DFT results

Within DFT (r2SCAN), InGaZnO4 (R3m) with Ta on 25% of the Zn sites (3.1×10²¹ cm⁻³) (crystal with Ga and Zn in separate layers, periodic array of neutral dopants, at the undoped r2SCAN lattice, site symmetry m, no spin-orbit coupling) (remark: not checked against measurements; another form is close in energy, and other methods may prefer it) is found to have a shift of the conduction band edge on doping (aligned at the host's cores) of -0.182 eV, a spectral weight kept by the conduction band edge of 97 %, a share of the conduction band edge on Ta of 2.2 % and a spin splitting of the conduction band edge (minority minus majority) of 0.073 eV.
hexagonal SiC (4H, P6₃mc) with 1.0×10²¹ Sn atoms/cm³ occupying 2.08% of the C positions (periodic array of neutral dopants, site beside 4 Si (hexagonal), at the undoped r2SCAN lattice, site symmetry 3m, no spin-orbit coupling) was studied in LAK on r2SCAN geometries (remark: not checked against measurements; another form is close in energy, and other methods may prefer it), where its shift of the conduction band edge on doping (aligned at the host's cores) equals -0.060 eV, its spectral weight kept by the conduction band edge equals 95 % and its share of the conduction band edge on Sn equals 3.1 %.
4H-SiC (P63mc) with Sb on 1.56% of the C sites (7.6×10²⁰ cm⁻³) (periodic array of neutral dopants, site beside 4 Si (hexagonal), at the undoped r2SCAN lattice, site symmetry 3m, no spin-orbit coupling) was studied in LAK on r2SCAN geometries (remark: not checked against measurements; another form is close in energy, and other methods may prefer it), where its shift of the conduction band edge on doping (aligned at the host's cores) equals -0.121 eV, its spectral weight kept by the conduction band edge equals 88 % and its share of the conduction band edge on Sb equals 2.9 %.
Within LAK on r2SCAN geometries, 4H-SiC (space group P6₃mc) with 1.56% of the C atoms replaced by Ge (7.6×10²⁰ cm⁻³) (periodic array of neutral dopants, site beside 4 Si (quasi-cubic), at the undoped r2SCAN lattice, site symmetry 3m, no spin-orbit coupling) (remark: not checked against measurements; another form is close in energy, and other methods may prefer it) is found to have a shift of the conduction band edge on doping (aligned at the host's cores) of -0.028 eV, a spectral weight kept by the conduction band edge of 80 % and a share of the conduction band edge on Ge of 1.1 %.
Within DFT (r2SCAN), InGaZnO4 (space group R3m) doped with 3.1×10²¹ cm⁻³ Ge on 25% of the Zn sites (crystal with Ga and Zn in separate layers, periodic array of neutral dopants, at the undoped r2SCAN lattice, no spin-orbit coupling) (remark: not checked against measurements) is found to have a shift of the conduction band edge on doping (aligned at the host's cores) of -0.411 eV, a spectral weight kept by the conduction band edge of 93 % and a share of the conduction band edge on Ge of 5.1 %.
nitrogen-doped 2H-WSe2 (P63/mmc) at a doping level of 5.0×10²⁰ atoms/cm³ (1.56% Se-site substitution) (bulk layered crystal, periodic array of neutral dopants, at the undoped r2SCAN+rVV10 lattice, no spin-orbit coupling) was studied in r2SCAN on r2SCAN+rVV10 geometries (remark: not checked against measurements; its carriers are neither clearly free nor bound), where its shift of the conduction band edge on doping (aligned at the host's cores) equals 0.055 eV, its spectral weight kept by the conduction band edge equals 94 %, its share of the conduction band edge on N equals 0.3 % and its spin splitting of the conduction band edge (minority minus majority) equals 0.012 eV.